DFT results

compound  symmetry  method  result
SrCa4Mg2  Cmmm  r2SCAN meta-GGA  atomic volume 39.2 Å³ per atom
ReGaGe  I4mm  r2SCAN meta-GGA  number of electrons in occupied 5d states per Re atom 6.2; centre of gravity of the occupied Re 5d states with respect to the top of the valence band -2.78 eV; number of electrons in occupied 4s states per Ga atom 1.0; centre of gravity of the occupied Ga 4s states with respect to the top of the valence band -7.16 eV; number of electrons in occupied 4p states per Ga atom 2.1; centre of gravity of the occupied Ga 4p states with respect to the top of the valence band -4.96 eV
C$_{14}$H$_{13}$N$_{3}$O$_{7}$Zn  P$\bar{1}$  r2SCAN+rVV10  formation energy from the elements -0.34 eV per atom
Y$_{7}$Ag$_{3}$  P6$_{3}$mc  r2SCAN meta-GGA  V$_{zz}$(Ag) 14.0 ×10²¹ V/m²; electric field gradient asymmetry η at the silver nucleus 0.26